Calculated properties

- thermal (non-plasma) ALD of TiSi₂ on the Si/Ti-terminated C54-TiSi₂(131) surface (lattice axes a < b < c), TiBr₄ first, then SiH₄, then H₂, doses: 10 Pa for 2 s then 100 Pa for 10 s then 100 Pa for 10 s, with 5 s purges: a mean-field microkinetic model on RPBE//rev-vdW-DF2 (worse than guessing on published processes) (remark: this model missed its lab check; some by-products' volatility is assumed; saturation is unsure, as dense layers rebuild the surface; near this end, etching may be this functional's error) T_max of the ALD window (temperature scan from 50 to 400 °C) 375 °C